Calculated properties

* orthorhombic HgBeO<sub>2</sub> (Immm): r2SCAN+rVV10 formation enthalpy -1.53 eV per atom
* triclinic Ti<sub>2</sub>WO<sub>7</sub> (P1): r2SCAN+rVV10 formation enthalpy -2.92 eV per atom
* rhombohedral Li<sub>2</sub>Y<sub>2</sub>Ge<sub>2</sub>Mo<sub>9</sub>O<sub>24</sub> (R3m): DFT-r2SCAN formation enthalpy -2.29 eV per atom
* orthorhombic Fe<sub>2</sub>GeO<sub>5</sub> (Pnnm): DFT-HSE06 formation enthalpy -1.71 eV per atom
* hexagonal V<sub>3</sub>Mn<sub>2</sub>Si<sub>3</sub> (P6<sub>3</sub>/mcm): DFT-r2SCAN formation enthalpy -0.48 eV per atom
* orthorhombic ZnGa<sub>2</sub>O<sub>2</sub> (Pnnm): r2SCAN+rVV10 formation enthalpy -1.24 eV per atom
* monoclinic LaNbF<sub>7</sub> (P2<sub>1</sub>/c): r2SCAN+rVV10 formation enthalpy -3.76 eV per atom
* Cs8AuTl3In5Ga3 (P63): r2SCAN+rVV10 formation enthalpy -0.26 eV per atom
* Ni2SbP (Pmma): r2SCAN+rVV10 formation enthalpy -0.33 eV per atom
* triclinic La<sub>2</sub>Rh<sub>3</sub>C<sub>2</sub> (P1): DFT-r2SCAN formation enthalpy -0.50 eV per atom
* T′-La<sub>2</sub>CuO<sub>4</sub>: DFT-HSE06 formation enthalpy -2.73 eV per atom
* tetragonal ThGaSi (P-4m2): DFT-r2SCAN formation enthalpy -0.67 eV per atom